First-principles data

Crystal, System, Theory, Remark, Shortest edge of the pseudocubic cell [Å], Middle edge of the pseudocubic cell [Å], Longest edge of the pseudocubic cell [Å]
tetragonal (P42/nmc) Hf0.25Zr0.75O2 with Ge on 6.25% of the cation sites, "stress-free, one quasi-random Zr23Hf7Ge2O64 cell", DFT (PBEsol), not checked against measurements, 5.052, 5.059, 5.179
tetragonal P42/nmc ZrO₂ with Ti substituting 6.25% of the cations, "lattice-matched to the polar phase's (111) plane under -1% biaxial strain, own minimum-energy orientation, cation disorder from a single Zr₃₀Ti₂O₆₄ SQS", DFT (PBEsol), not checked against measurements, 5.053, 5.056, 5.204
Sc-doped tetragonal (P42/nmc) Hf₀.₂₅Zr₀.₇₅O₂ with Sc on 6.25% of cation sites and compensating vacancies on 1.56% of O sites, "σ = 0, single SQS configuration, Zr₂₃Hf₇Sc₂O₆₃", DFT (r2SCAN), not checked against measurements, 5.083, 5.083, 5.194
"tetragonal (P42/nmc) ZrO2 with Ge on 6.25% of the cation sites, with the dopants filling adjacent cation planes in turn, normal to the polar phase's b axis", "stress-free, Zr30Ge2O64 cell", DFT-LDA, not checked against measurements, 5.029, 5.051, 5.051
antipolar orthorhombic (Pbca) HfO2 with Al on 6.25% of the cation sites and compensating vacancies on 1.56% of the O sites, "clamped to the polar phase's (001) plane at -3% biaxial strain, in its own lowest orientation, one quasi-random Hf30Al2O63 cell", DFT (r2SCAN), not checked against measurements, 4.860, 5.086, 5.241
m-HfO₂ (space group P21/c) with substitutional Al at 6.25% and Si at 3.12% of cation sites plus charge-compensating vacancies at 1.56% of O sites, "σ = 0, single SQS configuration, Hf₂₉Al₂SiO₆₃", r2SCAN+rVV10, not checked against measurements, 5.090, 5.105, 5.302
HfO₂ with the monoclinic P21/c crystal structure, "epitaxially strained to the (101) plane of the polar phase at +3% biaxial strain, in its own lowest-energy orientation", r2SCAN+rVV10, not checked against measurements, 4.989, 5.115, 5.169
"Ce-substituted HfO₂ (monoclinic, P21/c) with a Ce cation fraction of 6.25%", "lattice-matched to the polar phase's (111) plane under -1% biaxial strain, own minimum-energy orientation, cation disorder from a single Hf₃₀Ce₂O₆₄ SQS", r2SCAN+rVV10, not checked against measurements; the monoclinic phase is strongly distorted, 5.053, 5.173, 5.376
"orthorhombic HfO₂ (Pbcn, nonpolar) doped with 3.12 cation% V and 1.56 anion% N", "σ = 0, single SQS configuration, Hf₃₁VO₆₃N", r2SCAN+rVV10, not checked against measurements, 4.890, 5.188, 5.708
Sr-doped monoclinic HfO₂ (P21/c) with Sr on 3.12% of cation sites and charge-compensating vacancies on 1.56% of O sites, "lattice-matched to the polar phase's (001) plane under -1% biaxial strain, own minimum-energy orientation, cation disorder from a single Hf₃₁SrO₆₃ SQS", r2SCAN+rVV10, not checked against measurements, 4.972, 5.191, 5.299
antipolar orthorhombic (Pbca) HfO2 with C on 12.5% of the cation sites, "stress-free, one quasi-random Hf28C4O64 cell", DFT (PBEsol), not checked against measurements, 5.029, 5.062, 5.223
tetragonal P42/nmc Hf₀.₅Zr₀.₅O₂ with Ce substituting 6.25% of the cations, "lattice-matched to the polar phase's (111) plane under 0% biaxial strain, own minimum-energy orientation, cation disorder from a single Hf₁₅Zr₁₅Ce₂O₆₄ SQS", DFT (r2SCAN), not checked against measurements, 5.096, 5.103, 5.239